{"compound": "BiSbTe3", "system": "V_Bi^× in a sheet, 20-atom cell", "method": "DFT (PBEsol)", "remark": "doubtful: the cell, or its vacuum, may be too small for this result", "height between the outermost atoms [Å]": 7.883, "mean outward shift of the defect site's first shell of neighbours [Å]": 0.182, "largest shift of a host atom [Å]": 2.385}
{"compound": "NaCl-type SrS", "system": "(0 0 1) surface plane, 14.9 Å film", "method": "DFT (r2SCAN)", "calculated band gap [eV]": 2.8, "experiment": "bulk SrS (rock salt, Fm-3m): band gap 4.3 eV (indirect)"}
{"compound": "ScCu2GaO4", "space_group": "P-3m1", "system": "(11-20) surface plane, 4.6 Å film", "method": "DFT (PBEsol)", "surface energy [J/m2]": 1.1}
{"compound": "MnNiSeTe", "space_group": "P3m1", "system": "(11-20) surface plane, 3.9 Å film", "method": "DFT (r2SCAN)", "remark": "doubtful: it includes the strain energy of another functional's geometry", "surface energy [J/m2]": 0.2}
{"compound": "Sr3AlN3", "space_group": "P63/m", "system": "(0001) surface plane, 13.3 Å film", "method": "HSE06@PBE", "calculated band gap [eV]": 1.5}
{"compound": "ordered CuIn0.5Al0.5O2", "space_group": "R-3m", "system": "Li_i^×, 32-atom cell", "method": "DFT (PBE)", "calculated widest gap near the Fermi level [eV]": 0.314, "calculated gap between filled and empty levels [eV]": 0.000}
{"compound": "Zr4CP4", "space_group": "I4/mmm", "system": "(1 0 0) surface plane, 9.2 Å film", "method": "HSE06+D3(BJ)", "calculated smallest direct gap [eV]": 0.209}
{"compound": "Zr5Al2C3", "space_group": "C2/m", "system": "W_Zr (site 3 of 3), 1 in 15", "method": "DFT (PBE)", "density of states within about 0.4 eV of the Fermi level [states/eV per atom]": 0.332}